DFT results

theta-phase CuAl2, (101)[010] symmetric tilt GB, Ti on Cu site (one solute atom per 0.92 nm²) was studied in PBEsol (remark: not checked against measurements; a lower structure of the clean boundary exists; the solute relaxes over 1 Å off that site), where its impurity segregation energy at the most favourable site with respect to a substitutional lattice site in bulk CuAl2 (negative = exothermic) equals -0.06 eV.